First-principles data

We ran r2SCAN meta-GGA on orthorhombic CaHf₂F₁₁ (#72) and found that its total m_s (with SOC) is 1.00 μB per formula unit.